formula; space group; system; method; remark; result
Cu2Al3; P-3m1; interstitial N, having pushed one Cu off its site; PBEsol + defect scattering theory; "not checked against measurements; less reliable, as a host atom has left its site"; residual resistivity in the dilute limit (averaged over directions) 29.5 μΩ cm per at.%
germanium vacancy close to the Ge(001)/Al2O3 interface; -; at a depth of 7.6 Å in the Ge from interface 1, between its upper (001) surface and Al2O3, site bound to 4 Ge; HISS; "one site in one model; a nearby site is lower; a lower state of another sort isn't counted; not converged with the cell's size; the same calculation in HSE06 missed its lab check"; effective correlation energy U (charge -2) 0.43 eV
amorphous In-Ga oxide (In:Ga = 1:2); -; "O atom (of a hydroxyl; neighbours In at 2.22 Å (which has 6 O), In at 2.24 Å (7 O), In at 2.35 Å (6 O); H at 0.984 Å; 0.98 Å from the defect) at interstitial H (charge +1; as a hydroxyl; nearest metals Ga at 2.4 Å, In at 2.6 Å, In at 2.7 Å, In at 2.9 Å and Ga at 3.1 Å)"; HSE06 on r²SCAN geometries; "such values missed their lab check; a learned potential made the glass"; "quadrupole coupling C_Q of ¹⁷O -5.33 MHz; field-gradient asymmetry η 0.61"
ZrC; Fm-3m; Cd migration by the vacancy mechanism, on C's site, paired with a vacancy of C; PBEsol on r²SCAN geometries; "not checked against measurements; activation energies built on it missed their lab check"; "migration barrier (in all three dimensions) 3.27 eV; top of the highest hop in which the guest moves (above the lowest guest-vacancy pair) 2.15 eV"
amorphous In-Ga-Zn oxide (In:Ga:Zn = 3:2:1); -; O atom (bonded to 3 In at 2.06 to 2.15 Å), defect-free, quenched sample 8; HSE06 on r²SCAN geometries; "such values missed their lab check; a learned potential made the glass"; quadrupole coupling C_Q of ¹⁷O -4.69 MHz
Ge(111):H (1 H per top Ge); -; "etch step (*Ge)Ge(OH)3 + H2O(g) → *GeH + Ge(OH)4(g) (H2O breaking the last Ge-Ge back bond; once the site has reacted with 2 H2O), 1.25 nm² slab model"; RPBE//r²SCAN+rVV10; r2SCAN+rVV10 missed its lab check on barriers; "activation barrier (from the adsorbed state) 1.51 eV; transition-state energy (relative to the separated reactants) 1.32 eV"
aluminium fluoride; -; PKA on the F sublattice, 176-atom α-AlF3 supercell at 0 K, knock-on atom bonded to 2 Al, direction [-0.81 -0.19 1 0.1], angle to nearest bond 79°, miss distance 0.8 Å at the F atom 3.3 Å ahead; r²SCAN molecular dynamics; "not checked against measurements; may depend on the cell's size, as an interstitial ended nearer an image of its vacancy"; "threshold displacement energy (for any lasting damage) 34.2 eV; threshold displacement energy (for a Frenkel pair, not necessarily of the struck atom) 34.2 eV"
hydroxylated wurtzite ZnO(10-10), with 3.0 terminal OH, 3.0 bridging OH and 3.0 H2O per nm²; -; "surface O atom (bonded to H and Zn, and to Mg of the adsorbate; accepting an H bond from O; 0.1 Å below the adsorbate-free surface's top heavy atom) beside the adsorbed product of the step O-H* + MgCp2 → O-Mg(C5H5)* + CpH, coverage 0.75 per nm²"; PBEsol ΔSCF on r²SCAN+rVV10 geometries; "its lab check passed, but had no case like this; the product may have lower forms"; "core-level O 1s binding energy (from the vacuum level of the adsorbate-free surface, calibrated to one measured line) 536.34 eV; core-level O 1s binding-energy shift (relative to the substrate's own line) 1.29 eV"
SiH2Cl2 on N(CH3)2-covered, Si-terminated NbSi2(10-12) (N(CH3)2 coverage 3.9 nm⁻²); -; lateral cell area: 1.53 nm²; rev-vdW-DF2; "a rough estimate, and no saddle; the path's top lies elsewhere"; energy to press the molecule through the layer, relative to the gas 0.24 eV
F-containing a-HfO2 with 6.7 HF/nm² adsorbed (rearranged structure); -; A = 1.20 nm² per surface cell; rev-vdW-DF2//r²SCAN+rVV10; "a rebuilt layer, which a real surface needn't reach; one patch of a glass that a learned potential made"; shift of the vacuum level from the unmodified surface (against the potential deep in the slab) -0.36 eV
amorphous phase of In-Ga-Zn-O with 1:1:2 cation stoichiometry; -; "Ga atom (bonded to 4 O; 2.80 Å from the defect) at interstitial H (charge -1; as a hydroxyl; nearest metals Ga at 2.3 Å, Zn at 2.5 Å, Ga at 2.5 Å, Ga at 2.8 Å and Zn at 3.0 Å)"; r²SCAN; "not checked against measurements; a learned potential made the glass; metals trap two of the electrons, and in HSE06 such forms are almost never as stable as charge +1; includes a lasting rearrangement of the glass; without the cell's charged background, about 0.2 eV higher per unit of positive charge; with the core hole its sign may differ"; "initial-state Ga 1s binding-energy shift (relative to its element's mean in the defect-free film) -0.16 eV; initial-state Ga 1s binding-energy shift (relative to the same atom without the defect) -0.15 eV"
gaseous Pd(CO)4; -; name: tetracarbonylpalladium; G0W0@ωB97X-D3(BJ)//ωB97X-D3(BJ); not checked against measurements; "binding energy of occupied level 1 (counted from the highest, with levels of like energy grouped) 8.9 eV; binding energy of occupied level 2 (counted from the highest, with levels of like energy grouped) 10.6 eV; binding energy of occupied level 3 (counted from the highest, with levels of like energy grouped) 15.4 eV; binding energy of occupied level 4 (counted from the highest, with levels of like energy grouped) 16.2 eV; binding energy of occupied level 5 (counted from the highest, with levels of like energy grouped) 16.4 eV; binding energy of occupied level 6 (counted from the highest, with levels of like energy grouped) 19.4 eV"
OH-terminated α-cristobalite SiO2(101) with 4.9 OH nm⁻² as single silanols; -; "reaction O-InMe(dmp)* + H2O → O-In(OH)(dmp)* + CH4 (co-reactant's ligand exchange; following O-H* + InMe2(dmp) → O-InMe(dmp)* + CH4; the grafted In is bonded to one O of the surface; dmp = 3-dimethylaminopropyl), lateral cell size 1.63 nm²"; r²SCAN+rVV10; -; "length of the new In-O bond in the product 2.02 Å; length of the new H-O bond in the product 1.00 Å"
RuCp2 adsorbed on Ru(10-15) precovered with 8.9 CO per nm²; -; lateral cell area: 1.69 nm²; RPBE//rev-vdW-DF2; "the same calculation in rev-vdW-DF2 missed its lab check on clean surfaces; an adsorbate's ring lies on the surface, and has nearly left its metal; an adsorbed state may be short-lived"; change in adsorption energy from the clean surface (positive if weaker) 3.44 eV
N vacancy with added H and F near the interface of Si3N4 on Si(001); -; 0.1 Å on the silicon side of interface no. 1; HISS; "one site in one model; not checked against measurements"; "binding energy (positive if bound) relative to a free H atom and a free F atom (charge +1 before and after) 9.09 eV; binding energy (positive if bound) relative to a free H atom and a free F atom (charge 0 before and after) 8.79 eV; binding energy (positive if bound) relative to a free H atom and a free F atom (charge -1 before and after) 8.31 eV; binding energy (positive if bound) relative to a free H atom and a free F atom (Fermi level at the VBM of Si) 9.09 eV; binding energy (positive if bound) relative to a free H atom and a free F atom (Fermi level at mid-gap of Si) 8.92 eV; binding energy (positive if bound) relative to a free H atom and a free F atom (Fermi level at the CBM of Si) 8.55 eV"
gaseous W(iPr)F5; -; name: pentafluoro(isopropyl)tungsten; G0W0@ωB97X-D3(BJ)//ωB97X-D3(BJ); not checked against measurements; "binding energy of occupied level 1 (counted from the highest, with levels of like energy grouped) 10.8 eV; binding energy of occupied level 2 (counted from the highest, with levels of like energy grouped) 13.1 eV; binding energy of occupied level 3 (counted from the highest, with levels of like energy grouped) 14.3 eV; binding energy of occupied level 4 (counted from the highest, with levels of like energy grouped) 14.4 eV; binding energy of occupied level 5 (counted from the highest, with levels of like energy grouped) 14.6 eV; binding energy of occupied level 6 (counted from the highest, with levels of like energy grouped) 14.8 eV"